DFT results

crystal & symmetry & theory & result \\
\hline
AlCu₂MnSe₄ & I4̄2m, tetragonal & r²SCAN & Cu magnetic moment -0.17 μB; Mn magnetic moment 4.14 μB; Se magnetic moment -0.05 μB \\
baddeleyite-type NOTa & - & r²SCAN & ⟨q_Bader⟩(Ta) 2.84 e; ⟨q_Bader⟩(O) -1.26 e; ⟨q_Bader⟩(N) -1.58 e \\
Cs₂I₆KV & C2/m, monoclinic & r2SCAN+U+rVV10 shifted to the HSE06 gap & calculated absorption threshold measured from the band-gap energy 0.21 eV; lowest photon energy with direct absorption coefficient α_dir ≥ 10 μm⁻¹ 3.42 eV; optical absorption coefficient for vertical transitions at a wavelength of 589 nm 0.26 per μm; ideal solar cell efficiency η (thickness L = 0.5 μm, direct absorption) 17.1 % \\
Zr5Cu4Al & P4/mmm & r²SCAN & mean Bader basin volume V_Bader of Zr 16.2 Å3; mean Bader basin volume V_Bader of Cu 18.6 Å3; mean Bader basin volume V_Bader of Al 21.7 Å3 \\